DFT results

We ran r2SCAN on Pt7Mn in I4/mmm, No. 139 (on the lattice of TiPt7) and found that its net spin moment is 0.66 μB/atom.